DFT results

| formula | symmetry | method | result |
|---|---|---|---|
| BaSF | No. 129 | r2SCAN, for the best-conducting or the mean polarisation | photon energy at which transitions between bands give an ε2 of 1 for the best-conducting or the mean polarisation 5.78 eV; energy of the lowest plasmon for the best-conducting or the mean polarisation 3.20 eV |
| Si<sub>15</sub>C<sub>16</sub>P | No. 217 | r2SCAN, for the best-conducting or the mean polarisation | photon energy at which transitions between bands give an ε2 of 1 for the best-conducting or the mean polarisation 3.02 eV; energy of the lowest plasmon for the best-conducting or the mean polarisation 1.22 eV |
| Ca3InO2 | P63/mmc | r2SCAN, for the best-conducting or the mean polarisation | photon energy at which transitions between bands give an ε2 of 1 for the best-conducting or the mean polarisation 0.83 eV |
| Mg2HfZr3N6 | P63/mmc | r2SCAN, for the best-conducting or the mean polarisation | photon energy at which transitions between bands give an ε2 of 1 for the best-conducting or the mean polarisation 1.00 eV |
| ZnIn5O8 | F-43m | r2SCAN+rVV10, for the best-conducting or the mean polarisation | photon energy at which transitions between bands give an ε2 of 1 for the best-conducting or the mean polarisation 0.47 eV; energy of the lowest plasmon for the best-conducting or the mean polarisation 1.66 eV |
| Bi<sub>2</sub>BaKO<sub>6</sub> | No. 225 | r2SCAN+rVV10, for the best-conducting or the mean polarisation | photon energy at which transitions between bands give an ε2 of 1 for the best-conducting or the mean polarisation 2.16 eV; energy of the lowest plasmon for the best-conducting or the mean polarisation 1.72 eV |
| ZrLu<sub>2</sub>N<sub>3</sub> | No. 164 | r2SCAN, for the best-conducting or the mean polarisation | photon energy at which transitions between bands give an ε2 of 1 for the best-conducting or the mean polarisation 0.61 eV; energy of the lowest plasmon for the best-conducting or the mean polarisation 1.97 eV |
| NdAl2C2 | P-3m1 | r2SCAN, for the best-conducting or the mean polarisation | photon energy at which transitions between bands give an ε2 of 1 for the best-conducting or the mean polarisation 1.05 eV |